| compound | symmetry | case | theory | remark | energy of formation [eV] |
|---|---|---|---|---|---|
| MgBeZn2O4 | I-42m | neutral v(Zn) defect, relative to the pure elements, supercell of 40 atoms | PET-OMat-S (machine-learned potential) | - | 5.14 |
| GeSi8C | Imm2 | neutral v(Si) defect (site 2 of 8), relative to the pure elements, supercell of 50 atoms | PET-OMAD-S (machine-learned potential) | - | 1.77 |
| V2Ru | P-3m1 | neutral Va(V) defect (next to 8 V), 36-atom simulation cell, V-rich chemical potentials | r²SCAN+SOC | doubtful: it includes the strain energy of another functional's geometry | 2.44 |
| Cs2TiSb2 | Ibam | neutral Cs vacancy, 30-atom cell, from the pure elements | r²SCAN+rVV10 | doubtful: it includes the strain energy of another functional's geometry | 2.24 |
| InAl3PAs3 | Pmm2 | neutral As(P) defect, relative to the pure elements, supercell of 32 atoms | DFT (PBEsol) | - | 0.21 |
| V2W | Fd-3m | neutral Va(W) defect, 24-atom simulation cell, W-rich chemical potentials | MS0 | - | 5.81 |
| FePtNi2 | P4/mmm | neutral v(Pt) defect, relative to the pure elements, supercell of 32 atoms | r²SCAN+rVV10 | doubtful: it includes the strain energy of another functional's geometry | 2.79 |
| Sr2SnGe2 | P4/mbm | neutral Sr(i) defect, relative to the pure elements, supercell of 30 atoms | optB88-vdW | doubtful: it includes the strain energy of another functional's geometry | 2.08 |
| ordered Hf2.5Ti2.5Ge3 | Amm2 | neutral v(Hf) defect (next to 5 Ge, 6 Hf and 4 Ti), relative to the pure elements, supercell of 32 atoms | hybrid DFT (HSE06) | doubtful: it includes the strain energy of another functional's geometry | 3.27 |
| Hf3Ge | P1 | neutral Hf(i) defect, 32-atom simulation cell, Ge-rich chemical potentials | DFT (PBEsol) | - | 4.53 |
| Nb3Ru | Pm-3n | neutral v(Nb) defect, 32-atom simulation cell, Ru-rich chemical potentials | hybrid DFT (HSE06) | doubtful: it includes the strain energy of another functional's geometry | 3.50 |
| RbH4VO2F4 | C2/c | neutral Va(F) defect (site 1 of 2), relative to the pure elements, supercell of 24 atoms | DFT (PBEsol) | - | 5.31 |
| Ba2Au3Sn4As | P-4m2 | neutral Au-on-Sn antisite (site 1 of 3), 30-atom cell, from the pure elements | DFT (PBEsol) | doubtful | 0.78 |
| SnSi15 | Cm | neutral Si vacancy (site 11 of 15), 48-atom cell, Sn-rich | PET-OMat-S (machine-learned potential) | - | 0.92 |
| MgLa2Zn3Al4 | P-4m2 | neutral Zn(i) defect, relative to the pure elements, supercell of 30 atoms | PET-OMat-S (machine-learned potential) | - | 1.35 |
| Sc2CoNiGa10 | P4/mmm | neutral v(Ga) defect (next to 8 Ga and 4 Sc), relative to the pure elements, supercell of 28 atoms | DFT (LDA) | doubtful: it includes the strain energy of another functional's geometry | 1.32 |
| CaLa2Pd2 | P4/mbm | neutral Ca interstitial, 30-atom cell, from the pure elements | DFT (r2SCAN) | - | 2.43 |
| Cd2Zn3SSe4 | C2 | neutral v(Se) defect (next to 1 Cd and 3 Zn), relative to the pure elements, supercell of 40 atoms | hybrid DFT (HSE06) | - | 3.45 |
| Ti2Rh | Cmcm | neutral v(Ti) defect (next to 4 Rh and 10 Ti), 36-atom simulation cell, Ti-rich chemical potentials | hybrid DFT (HSE06) | doubtful: it includes the strain energy of another functional's geometry | 2.25 |
| Ni7Sn8 | P2/m | neutral Ni(Sn) defect (next to 7 Ni), 30-atom simulation cell, Ni-rich chemical potentials | hybrid DFT (HSE06) | doubtful: it includes the strain energy of another functional's geometry | 1.48 |
| Ca2RhIn3 | P6_3/mmc | neutral v(Rh) defect, relative to the pure elements, supercell of 36 atoms | BEEF-vdW | doubtful: it includes the strain energy of another functional's geometry | 1.92 |
| La2Ru3RhGe4 | P-4m2 | neutral La vacancy, 30-atom cell, from the pure elements | DFT (PBEsol) | - | 4.75 |
| CdMg4ZnO6 | Cm | neutral Cd interstitial, 36-atom cell, from the pure elements | DFT (LDA) | doubtful: it includes the strain energy of another functional's geometry | 3.66 |
| La4Ge3 | I-43d | neutral La vacancy, 28-atom cell, Ge-rich | DFT (PBEsol) | - | 1.87 |
| Ga4N3As | Pm | neutral v(N) defect (site 4 of 6), relative to the pure elements, supercell of 32 atoms | PET-OMat-S (machine-learned potential) | - | 2.54 |
| La2Ir4AsP3 | P-4m2 | neutral Ir interstitial, 30-atom cell, from the pure elements | hybrid DFT (HSE06) | doubtful: it includes the strain energy of another functional's geometry | 2.70 |
| La2Ir3RhGe4 | P-4m2 | neutral Rh-on-Ge antisite (site 1 of 3), 30-atom cell, from the pure elements | hybrid DFT (HSE06) | doubtful: it includes the strain energy of another functional's geometry | 1.20 |
| La2Cu3Ge | Fmmm | neutral v(Cu) defect (site 2 of 2), relative to the pure elements, supercell of 36 atoms | PET-OMat-S (machine-learned potential) | - | 0.81 |
| TiNi3Si4 | Pm | neutral Ni-on-Ti antisite, 32-atom cell, from the pure elements | DFT (PBEsol) | - | -0.19 |
| Zr5Pb3Se | P6_3/mcm | neutral Pb(i) defect, relative to the pure elements, supercell of 36 atoms | SOGGA | doubtful: it includes the strain energy of another functional's geometry | 4.99 |
| TiTa2W5 | I4/mmm | neutral W(Ti) defect, relative to the pure elements, supercell of 32 atoms | PET-OMAD-S (machine-learned potential) | - | -0.25 |
| BaPtBi | P-6m2 | neutral H(i) defect, relative to the pure elements, supercell of 24 atoms | DFT (PBEsol) | - | -0.23 |